First-principles data

With LAK, we obtain for tetragonal TiW₅Ge₂ (P-4m2, #115) (at 12 GPa) a density of states within about 0.2 eV of the Fermi energy of 0.368 states/eV per atom.